First-principles data

r2SCAN+rVV10 run on In–Ge–O glass (37.6 at.% In, 2 at.% Ge and 60.4 at.% O) (remark: a learned potential made the glass) finished: phonon heat capacity Cv(100 K) in the harmonic approximation = 0.166 kJ/(kg K), phonon heat capacity Cv(150 K) in the harmonic approximation = 0.240 kJ/(kg K), phonon heat capacity Cv(200 K) in the harmonic approximation = 0.295 kJ/(kg K), phonon heat capacity Cv(250 K) in the harmonic approximation = 0.336 kJ/(kg K), phonon heat capacity Cv(300 K) in the harmonic approximation = 0.364 kJ/(kg K), phonon heat capacity Cv(400 K) in the harmonic approximation = 0.399 kJ/(kg K)